Si–Si bond scission by NH2O⁻ in water for the silicon model cluster Si(SiH3)3–SiH3, associative pathway, 3 additional explicit waters, etchant concentration 1 mol/L / ωB97M-V/C-PCM//B3LYP-D4 (remark: this method missed its lab check) / Gibbs energy barrier at 25 °C (largest rise from the reactants or any minimum reached first) 81.9 kJ/mol / log10 of the Eyring rate per bond in s⁻¹ (25 °C, 1 mol/L of etchant) -1.6